DFT results

Compound	System	Theory	Remark	log10 of the rate constant from the adsorbed state in s⁻¹ at 250 °C
amorphous HfO2 with 6.7 OH per nm²	reaction O-H* + Hf(MeCp)2Me(OMe) → O-Hf(MeCp)2(OMe)* + CH4 (Hf(MeCp)2Me(OMe) = methoxo(methyl)bis(methylcyclopentadienyl)hafnium) at a full inhibitor layer of butylphosphonic acid (bound by BuPO3H2 + OH* → PC4H10O3* + H2O; 3.3 per nm²), 1.19 nm² cell, gas at 10 Pa	transition-state theory on rev-vdW-DF2//r²SCAN+rVV10	not checked against measurements; a spectator ligand has slipped on or left its metal; an unconfirmed saddle; one patch of a glass that a learned potential made; with estimated vibrations	-14.2